Calculated properties

Q: What does r²SCAN give for the perovskite praseodymium scandium oxide(121) surface (remark: 4f levels left out)?
A: The ionization potential is 6.14 eV.

Q: What does r²SCAN give for the (10-1) surface of Na4Nb2S11 (C2)?
A: The ionization potential is 5.59 eV.

Experiment gives PbS (Fm-3m) an ionisation energy of 5 eV (photoemission threshold).
Task: estimate the r2SCAN+rVV10 result for the (100) surface of galena (lead monosulfide) (Fm3̄m).
Answer: ionization potential 4.40 eV

Q: What does r2SCAN+rVV10 give for the dithallium sulfide(0001) surface (P6₃/mmc)?
A: The ionization potential is 4.51 eV.

Task: estimate the r²SCAN result for the dysprosium orthoaluminate perovskite(112) surface (remark: 4f levels left out).
Answer: ionization potential 6.68 eV

Q: What does r²SCAN give for the barium metaniobate(010) surface (Pbam)?
A: The ionization potential is 5.68 eV.

Q: What does r²SCAN give for the (001) surface of K2LiTi4Si8O24 (P-1)?
A: The ionization potential is 1.35 eV.

Q: What does r²SCAN give for the Ag₃PSe₄(010) surface (Pmn2₁)?
A: The ionization potential is 5.28 eV.

Q: What does r²SCAN give for the LaNO₃SiSr(101) surface (Pnma)?
A: The ionization potential is 4.14 eV.

Q: What does r2SCAN+U+rVV10 give for the BF₅Ni(011) surface (Pnma)?
A: The ionization potential is 9.43 eV.

Q: What does r2SCAN+rVV10 give for the (010) surface of Cs2SrF4 (Cmce)?
A: The ionization potential is 6.52 eV.

Q: What does r²SCAN give for the (110) surface of KGaTe2 (I4/mcm)?
A: The ionization potential is 3.30 eV.